{"formula": "Bi2FeO5", "sg": "I41/a", "xc": "r²SCAN+U+rVV10", "net spin moment [Bohr magnetons per atom]": 0.00}
{"formula": "Al1 Mn3 Y2", "sg": "R3̄m, rhombohedral", "xc": "r2SCAN", "net spin moment [Bohr magnetons per atom]": 0.00}
{"formula": "MnRuF5", "sg": "P-1", "xc": "r²SCAN+U", "net spin moment [Bohr magnetons per atom]": 0.00}
{"formula": "Hf2PtAl", "sg": "Amm2", "xc": "r2SCAN", "net spin moment [Bohr magnetons per atom]": 0.00}
{"formula": "Sr2TaP2", "sg": "P4/nmm", "xc": "r2SCAN", "net spin moment [Bohr magnetons per atom]": 0.00}
{"formula": "Fe4 O7 Pb1", "sg": "C2/c, monoclinic", "xc": "HSE06", "net spin moment [Bohr magnetons per atom]": 0.00}
{"formula": "Se6 Sn1 W2", "sg": "Pc, monoclinic", "xc": "r²SCAN+rVV10", "net spin moment [Bohr magnetons per atom]": 0.00}
{"formula": "Ge2 Sn1 Zr1", "sg": "C2/m, monoclinic", "xc": "r2SCAN", "net spin moment [Bohr magnetons per atom]": 0.00}